With DFT-r2SCAN, we obtain for tetragonal Pb2CdSnTe4 [P4/mmm] (P4mm chemical order, 57% hetero-pairs) a theoretical density of 7.348 g/cm³ and a mean nearest-neighbour distance of 3.142 Å.

Calculations on Hf4CP [I41md] with DFT-r2SCAN yield a theoretical density of 11.21 g/cm³, a mean nearest-neighbour distance of 2.294 Å, a lattice constant a of 7.951 Å, a lattice constant c of 7.094 Å and a ⟨d⟩ from the P site to its 6 NNs of 2.504 Å.

Calculations on monoclinic Ba3Au2P4 [C2/m] with DFT-PBEsol yield a theoretical density of 7.136 g/cm³, a mean nearest-neighbour distance of 2.656 Å, a lattice constant a of 11.71 Å, a unit-cell edge length b of 4.367 Å, a lattice constant c of 8.476 Å and a lattice angle β of the conventional cell of 93.46 degrees.

Calculations on tetragonal Ca2Cu2ZnO2S2 [I4/mmm] with DFT-HSE06 yield a theoretical density of 4.607 g/cm³, a mean nearest-neighbour distance of 2.280 Å, a lattice constant a of 3.934 Å, a lattice constant c of 17.18 Å and a ⟨d⟩ from the Ca site to its 4 NNs of 2.473 Å.

Calculations on Y3GeS2 [C2/c] with DFT-r2SCAN yield a theoretical density of 4.918 g/cm³, a mean nearest-neighbour distance of 2.824 Å, a lattice constant a of 6.941 Å, a unit-cell edge length b of 12.00 Å, a lattice constant c of 6.940 Å and a lattice angle β of the conventional cell of 109.5 degrees.

With DFT-r2SCAN, we obtain for trigonal Ge2PbS3 [P-3m1] a theoretical density of 5.691 g/cm³, a mean nearest-neighbour distance of 2.760 Å, a lattice constant a of 3.933 Å, a lattice constant c of 9.770 Å and a ⟨d⟩ from the Pb site to its 6 NNs of 2.946 Å.

With DFT-PBEsol, we obtain for Ag2PuCl6 [C2/m] a theoretical density of 4.736 g/cm³, a mean nearest-neighbour distance of 2.554 Å, a lattice constant a of 11.48 Å, a unit-cell edge length b of 7.278 Å, a lattice constant c of 6.351 Å and a lattice angle β of the conventional cell of 117.3 degrees.

Measurements on unstrained CoSi (cubic, P213) find a density of 6.6 g/cm³. With DFT-r2SCAN, we obtain for CsCl-type cobalt monosilicide ((001) biaxial strain, ε = -1.5%) a theoretical density of 6.948 g/cm³, a mean nearest-neighbour distance of 2.382 Å, a min. Co–1NN distance of 2.382 Å, a d_max from Co to its first coordination shell of 2.382 Å and a (001) out-of-plane strain of 1.697 %.

Calculations on monoclinic AgInTeSe [Cc] (P1 chemical order, 67% hetero-pairs) with DFT-HSE06 yield a theoretical density of 5.730 g/cm³ and a mean nearest-neighbour distance of 2.677 Å.

With DFT-PBEsol, we obtain for CaCoNiSi2 [I-4m2] a theoretical density of 4.836 g/cm³, a mean nearest-neighbour distance of 2.420 Å, a lattice constant a of 3.878 Å, a lattice constant c of 9.765 Å and a ⟨d⟩ from the Si site to its 5 NNs of 2.320 Å.

Calculations on Ba2SrGaO [P4/mmm] with DFT-r2SCAN yield a theoretical density of 4.905 g/cm³, a mean nearest-neighbour distance of 2.850 Å, a lattice constant a of 5.487 Å, a lattice constant c of 5.037 Å and a ⟨d⟩ from the Ga site to its 12 NNs of 3.776 Å.

Calculations on Y3P2 [R-3m] with DFT-r2SCAN yield a theoretical density of 4.135 g/cm³, a mean nearest-neighbour distance of 2.765 Å, a lattice constant a of 3.972 Å, a lattice constant c of 28.98 Å and a ⟨d⟩ from the P site to its 6 NNs of 2.791 Å.